[DFT-PBE] CsRbMnHgF6 (F-43m) (remark: doubtful: the cell and its end members may not have kept one structure): energy of mixing from Rb2MnHgF6 and Cs2MnHgF6 in the Fm-3m structure = 1.170 meV/atom